Within r2SCAN, SrNb2CS2 (#123) (nonmagnetic calculation) is found to have a theoretical density of 5.08 g/cc, a cohesive energy of 5.56 eV/atom and a density of states at the Fermi level of 0.619 per eV per atom.
The (111) surface of epsilon-FeSi (P213) was studied in r2SCAN, where its surface energy per unit area equals 2.25 J/m².
Within HSE06, Bi4B18SeS17 (#1) is found to have a calculated direct gap E_g^dir of 0.19 eV.
Within r2SCAN+rVV10, In5SnBi3 (P-43m) is found to have a V/N of 35.5 Å^3/atom.
Mn3MoO6 (#146) (start: HSE06) was studied in spin-polarised G0W0 from HSE06 (with r2SCAN+U's spin-orbit coupling added), where its HSE06+G0W0 band gap with spin-orbit coupling equals 2.16 eV, its conduction band edge spin splitting (HSE06+G0W0 with SOC) equals 0.15 eV and its separation between the CBM and the lowest empty d state in spin-orbit-corrected one-shot GW starting from HSE06 equals 0.00 eV.
Mn2CrS3 (#15) was studied in r2SCAN, where its theoretical density equals 4.27 g/cc, its decomposition energy (negative if stable) equals 67 meV atom⁻¹ and its cohesive energy equals 4.12 eV/atom.
Within r2SCAN+rVV10, La2Co2S5 (#55) is found to have a V/N of 21.0 Å^3/atom.
Zr2Te5 (P63/mmc) was studied in r2SCAN+rVV10, where its V/N equals 32.8 Å^3/atom.
Within r2SCAN, Y4MnN5 (P3m1) is found to have a V/N of 13.9 Å^3/atom.
Within r2SCAN, Zn3InGaN4 (#36) is found to have a formation energy of -0.15 eV/atom.
Cu2MgSnS4 (Pmn21) was studied in r2SCAN+rVV10, where its theoretical density equals 4.06 g/cc, its decomposition energy (negative if stable) equals 33 meV atom⁻¹ and its cohesive energy equals 3.96 eV/atom.
Within r2SCAN, Sc2CS (#166) is found to have a formation energy of -1.55 eV/atom.